Ag2ZnSiTe4 [#82]; DFT (r2SCAN); lattice thermal conductivity along a at 300 K by the Boltzmann equation in r2SCAN: 1.28 W/(m K); lattice thermal conductivity along b at 300 K by the Boltzmann equation in r2SCAN: 1.28 W/(m K); lattice thermal conductivity along c at 300 K by the Boltzmann equation in r2SCAN: 1.21 W/(m K); free path beyond which half of the heat is carried at 300 K by the Boltzmann equation in r2SCAN: 60.1 nm; mean lattice thermal conductivity with one isotope of each element at 300 K by the Boltzmann equation in r2SCAN: 1.28 W/(m K); share of the heat-carrying phonons' scattering that is by four-phonon collisions at 300 K by the Boltzmann equation in r2SCAN: 22.6 %
Zr4AlGe [#97], (321)-oriented surface; DFT (r2SCAN); surface energy: 2.0 J/m²
delta-AuSn [#194]; Eliashberg theory (on r2SCAN's linear response, with PBEsol's spin-orbit correction); Sommerfeld coefficient γ in r2SCAN, with any correction for spin-orbit coupling: 2.40 mJ/(mol K²); superconducting temperature by anisotropic Eliashberg theory in r2SCAN, with any correction for spin-orbit coupling: 0.9 K; electron-phonon coupling λ: 0.55; superconducting temperature by isotropic Eliashberg theory: 0.8 K; London penetration depth without defects in r2SCAN, with any correction for spin-orbit coupling: 34 nm; coherence length without defects in r2SCAN, with any correction for spin-orbit coupling: 1335 nm; vs measured: superconducting temperature = 1.25 K (B8_1)
Gd2Ni2Pb [#65]; DFT (r2SCAN); density: 10.02 g/cm³; energy above competing phases: 28 meV/atom; cohesive energy: 4.51 eV/atom; states at Fermi level: 0.66 per eV per atom
CuZn2GaTe4 [I-42m]; PBEsol, with HSE06's band energies; size of the Seebeck coefficient with 10¹⁸ electrons per cm³, by that model: 200 μV/K; electrons' density-of-states mass on HSE06's bands: 0.12 mₑ
HgSnS3 [#11]; HSE06+D3; formation energy: -0.4 eV per atom
Y2Si3 [Imm2]; DFT (r2SCAN); formation energy: -0.7 eV per atom
ordered Ta0.5Nb0.5O2 [#88]; hybrid DFT (HSE06); formation energy: -2.7 eV per atom
LaGe [#63]; isotropic Eliashberg theory in r2SCAN; superconducting temperature by isotropic Eliashberg theory: 0.8 K
Li2GeO3 [#36]; a fit to the RPA's screening (on r2SCAN's bands); inverse range of the screening: 1.38 Å⁻¹
LiCd2InSe4 [#8]; full matrix elements in PBEsol, on HSE06's bands; hole mobility from full matrix elements: 40 cm²/(V s)
Ta2S [#129]; vdW-DF3-opt2; formation energy: -0.6 eV per atom
CuAl5S8 [#111], (001)-oriented surface; DFT (r2SCAN); surface energy: 0.3 J/m²
Bi4O4Se3 [#38]; HSE06 with spin-orbit coupling; linear coefficient of the conduction edge's spin splitting in HSE06: 2.47 eV Å; overall share of the conduction edge's spins on one axis in HSE06: 98 %; excess of the least direct gap over the band gap with spin-orbit coupling in HSE06: 0.07 eV; overall share of the valence edge's spins on one axis in HSE06: 99 %; valley splitting of the valence edge in HSE06: 0.000 meV; share of Rashba's pattern in the conduction edge's spins in HSE06: 47 %
KHgSb [P63/mmc]; r2SCAN+rVV10; formation energy: -0.5 eV per atom
PdGeS [#29]; DFT (r2SCAN); magnetic moment: 0.0 μB per atom